PtFeGe2 (P2_1) (-1.2% biaxial strain in the (001) plane) was studied in PBE, where its net magnetic moment μ equals 0.0 Bohr magnetons per atom. Within revPBE, CrPdO2 (C2/m) is found to have a net magnetic moment μ of 0.0 Bohr magnetons per atom. Within revTPSS, TaV2TiO8 (Pm) is found to have a net magnetic moment μ of 0.2 Bohr magnetons per atom. manganous pyrophosphate (Mn2P2O7) (P2_1/c) (+1.6% biaxial strain in the (001) plane) was studied in RPBE (remark: not the ground state), where its net magnetic moment μ equals 0.9 Bohr magnetons per atom. Within PBE, CsCl-type FeRh is found to have a net magnetic moment μ of 2.1 Bohr magnetons per atom. Experiment gives it a saturation moment per atom of 1.85 μB (CsCl-type, polycrystal, 52.0 at.% Rh; high-temperature ferromagnetic phase, extrapolated to 0 K, magnetization). Co5Fe6V (Cmmm) (+6.75% shear strain between [100] and [010]) was studied in PBE (remark: doubtful), where its net magnetic moment μ equals 1.9 Bohr magnetons per atom. FeCo (Pm-3m) (on the lattice of FePd) was studied in LDA, where its net magnetic moment μ equals 2.3 Bohr magnetons per atom. Experimentally, unstrained FeCo (ordered CsCl type, Pm-3m) has a saturation moment per atom of 2.5 μB (298 K, atomically ordered, approximate value). FeMnCr4B4 (P4/m) was studied in PBEsol, where its net magnetic moment μ equals 0.3 Bohr magnetons per atom. B2 PdMn (Pm-3m) (+0.5% biaxial strain in the (001) plane) was studied in SCAN, where its net magnetic moment μ equals 0.0 Bohr magnetons per atom. copper(II) stannate (CuSnO3) (R-3) was studied in PBE (remark: not the ground state), where its net magnetic moment μ equals 0.0 Bohr magnetons per atom. Cd3AgAu3Co (P4mm) (-0.8% uniaxial strain along [001]) was studied in PBEsol, where its net magnetic moment μ equals 0.2 Bohr magnetons per atom. Within PBE+U, Ti2NiFeO6 (R3) (+2% biaxial strain in the (0001) plane) is found to have a net magnetic moment μ of 0.6 Bohr magnetons per atom. Ti2MnCdO6 (R3) (+1.2% shear strain between [11-20] and [0001]) was studied in PBE, where its net magnetic moment μ equals 0.5 Bohr magnetons per atom. Within r2SCAN, Cd4Mn2S3Se3 (P3m1) (on the lattice of Cd4Zn2S3Se3) is found to have a net magnetic moment μ of 0.8 Bohr magnetons per atom. Within PBE, Mn2Ca2N (P4/mmm) is found to have a net magnetic moment μ of 0.0 Bohr magnetons per atom. Within WC, MnFeNi2 (Pmmm) (+2.4% biaxial strain in the (001) plane) (remark: not the ground state) is found to have a net magnetic moment μ of 1.3 Bohr magnetons per atom.